Q: What does r2SCAN with HSE06's shift give for non-crystalline HfAlSiOx (Hf:Al:Si = 56:37:7) (remark: a learned potential made the glass)?
A: The calculated Tauc band gap is 5.64 eV and the index of refraction (n) for 633 nm light is 1.936.

Task: estimate the r2SCAN+D3 result for amorphous As27Ge18Te55 (remark: a learned potential made the glass).
Answer: formation energy 0.0860 eV per atom